{"formula": "Hg6S2Se3Te", "sg": "P3m1, trigonal", "xc": "r²SCAN+rVV10", "enthalpy of formation [eV per atom]": -0.20}
{"formula": "Cd4MgSe5", "sg": "I-4m2, tetragonal", "xc": "DFT-r2SCAN", "enthalpy of formation [eV per atom]": -0.90}
{"formula": "La5P4As", "sg": "Immm, orthorhombic", "xc": "MS0", "enthalpy of formation [eV per atom]": -1.69}
{"formula": "TlNa2KBr4", "sg": "P2/m, monoclinic", "xc": "DFT-PBEsol", "enthalpy of formation [eV per atom]": -1.51}
{"formula": "ZrTi2Co6Ge3", "sg": "Immm", "xc": "DFT (LDA)", "remark": "doubtful: it includes the strain energy of another functional's geometry", "enthalpy of formation [eV per atom]": -0.53}
{"formula": "Zn2CdAl2Se6", "sg": "P1", "xc": "DFT-r2SCAN", "enthalpy of formation [eV per atom]": -0.90}
{"formula": "MgCd2STe2", "sg": "P3m1, trigonal", "xc": "DFT-PBEsol", "enthalpy of formation [eV per atom]": -0.58}
{"formula": "Li2RbAs", "sg": "Fm-3m, cubic", "xc": "DFT-PBEsol", "enthalpy of formation [eV per atom]": -0.39}
{"formula": "In2Ga2AlAs2Sb3", "sg": "Cm", "xc": "GAM", "enthalpy of formation [eV per atom]": -0.03}
{"formula": "Ga2Ag2La", "sg": "I4/mmm, tetragonal", "xc": "DFT-PBEsol", "enthalpy of formation [eV per atom]": -0.45}
{"formula": "Al6LuY", "sg": "P-6m2, hexagonal", "xc": "DFT-HSE06", "remark": "doubtful: it includes the strain energy of another functional's geometry", "enthalpy of formation [eV per atom]": -0.46}
{"formula": "RuMn2Si", "sg": "F-43m, cubic", "xc": "DFT-r2SCAN", "remark": "doubtful: the run may have ended in a false, metastable or unconverged electronic or spin state", "enthalpy of formation [eV per atom]": -0.30}